In3BN2P2 (P3m1) by LDA => mean density of states in a window of roughly ±0.2 eV centred on E_F 0.101 states/eV per atom
B4N2PAs (Cm), in the B4N2PSb lattice by r2SCAN => mean density of states in a window of roughly ±0.2 eV centred on E_F 0.186 states/eV per atom
Ta2PtSi2 (Immm) by LDA => mean density of states in a window of roughly ±0.2 eV centred on E_F 0.312 states/eV per atom
Zr2HfRh3 (Immm) by r2SCAN => mean density of states in a window of roughly ±0.2 eV centred on E_F 0.439 states/eV per atom
W3Sn (Pm-3n) by WC => mean density of states in a window of roughly ±0.2 eV centred on E_F 0.532 states/eV per atom
Rh4AgCu (Amm2), in the Co4AgCu lattice by BLYP => mean density of states in a window of roughly ±0.2 eV centred on E_F 1.424 states/eV per atom
CdSn4Se5 (I4/mmm) by LDA => mean density of states in a window of roughly ±0.2 eV centred on E_F 0.082 states/eV per atom
Ni2AuSn (Amm2) by SCAN => mean density of states in a window of roughly ±0.2 eV centred on E_F 0.664 states/eV per atom
Ta4V3W (P4/mmm) by r2SCAN => mean density of states in a window of roughly ±0.2 eV centred on E_F 1.410 states/eV per atom
HfV2SiC4 (P3m1) by TM => mean density of states in a window of roughly ±0.2 eV centred on E_F 0.591 states/eV per atom
MnCrIr2 (P2/m) by optB88-vdW => mean density of states in a window of roughly ±0.2 eV centred on E_F 0.822 states/eV per atom
PtRu (R-3m) by PBEsol => mean density of states in a window of roughly ±0.2 eV centred on E_F 1.377 states/eV per atom, mean carrier speed at the Fermi energy 4.439 10⁵ m/s
Sc2OS2 (P4/nmm) by rev-vdW-DF2 => mean density of states in a window of roughly ±0.2 eV centred on E_F 0.182 states/eV per atom
Pt3Al (Pm-3m), +0.8% biaxial strain in the (110) plane by PBEsol => mean density of states in a window of roughly ±0.2 eV centred on E_F 0.667 states/eV per atom, mean carrier speed at the Fermi energy 3.838 10⁵ m/s, strain energy E_s 2.568 meV/atom, mean biaxial stress (tension positive) 3.461 GPa
V2Cu (Fmmm), under biaxial strain of +2.4% in the (001) plane by optB88-vdW (remark: doubtful: the k-mesh, or the interpolation on it, may be too coarse) => mean density of states in a window of roughly ±0.2 eV centred on E_F 0.905 states/eV per atom
D022 VAl3 (I4/mmm), +2% biaxial strain in the (110) plane, other dimensions held by r2SCAN => mean density of states in a window of roughly ±0.2 eV centred on E_F 0.221 states/eV per atom, mean carrier speed at the Fermi energy 2.023 10⁵ m/s, strain energy E_s 12.02 meV/atom, mean biaxial stress (tension positive) 6.440 GPa
Mo3Te2S2 (C2/m) by N12 => mean density of states in a window of roughly ±0.2 eV centred on E_F 0.711 states/eV per atom
NdCuAl (P-62m) by WC => mean density of states in a window of roughly ±0.2 eV centred on E_F 4.885 states/eV per atom, spin polarisation near the Fermi level 89.96 %, maximum local spin moment 3.263 Bohr magnetons
UFe2P2 (P4/nmm) by PBEsol => mean density of states in a window of roughly ±0.2 eV centred on E_F 0.981 states/eV per atom, spin polarisation near the Fermi level 39.59 %, maximum local spin moment 0.328 Bohr magnetons
AgCu3 (C2/m), ε_biax = +2.4% in the (001) plane, all other strains zero by PBEsol => mean density of states in a window of roughly ±0.2 eV centred on E_F 0.309 states/eV per atom, mean carrier speed at the Fermi energy 9.923 10⁵ m/s, strain energy E_s 13.62 meV/atom, mean biaxial stress (tension positive) 6.744 GPa
SrCuTiH6 (F-43m) by PBEsol => mean density of states in a window of roughly ±0.2 eV centred on E_F 0.822 states/eV per atom, spin polarisation near the Fermi level 85.22 %, maximum local spin moment 0.696 Bohr magnetons
Sr2Hg3ZnGa4 (P-4m2) by AM05 => mean density of states in a window of roughly ±0.2 eV centred on E_F 0.340 states/eV per atom
Ti2Cu4Ni2B (I4/mmm) by PBEsol => mean density of states in a window of roughly ±0.2 eV centred on E_F 1.148 states/eV per atom
Ca2LaPt2PdGa3 (Amm2), at 3 GPa by rVV10 => mean density of states in a window of roughly ±0.2 eV centred on E_F 0.543 states/eV per atom
Ba2MnNbO6 (Fm-3m) by TM (remark: not the ground state) => mean density of states in a window of roughly ±0.2 eV centred on E_F 0.184 states/eV per atom, spin polarisation near the Fermi level 98.84 %, maximum local spin moment 3.642 Bohr magnetons
V2MoGe2 (P4/mbm) by AM05 => mean density of states in a window of roughly ±0.2 eV centred on E_F 0.952 states/eV per atom
Mo4Ir2PtAg (Pmm2), ε_biax = +2.25% in the (001) plane, all other strains zero by r2SCAN => mean density of states in a window of roughly ±0.2 eV centred on E_F 0.577 states/eV per atom, strain energy E_s 30.78 meV/atom, mean biaxial stress (tension positive) 13.90 GPa
Sr3MgO (Pm-3m) by r2SCAN+SOC => mean density of states in a window of roughly ±0.2 eV centred on E_F 0.708 states/eV per atom
MnP-type WP, uniaxial strain ε = +0.75% along [010] by MS0 => mean density of states in a window of roughly ±0.2 eV centred on E_F 0.370 states/eV per atom
Sr2RuFeO6 (C2/m), +0.5% uniaxial strain along [100] by PBEsol => mean density of states in a window of roughly ±0.2 eV centred on E_F 0.479 states/eV per atom, spin polarisation near the Fermi level 28.16 %, maximum local spin moment 2.843 Bohr magnetons
TiW2Mn (P4/nmm), under biaxial strain of +1.2% in the (001) plane by vdW-DF => mean density of states in a window of roughly ±0.2 eV centred on E_F 0.602 states/eV per atom
Co2Pd2Cu3 (Imm2), +1% uniaxial strain along [100] by PBEsol => mean density of states in a window of roughly ±0.2 eV centred on E_F 1.047 states/eV per atom, spin polarisation near the Fermi level -69.83 %, maximum local spin moment 1.837 Bohr magnetons, strain energy E_s 0.758 meV/atom, stress along the uniaxial loading direction (positive for tension) 1.936 GPa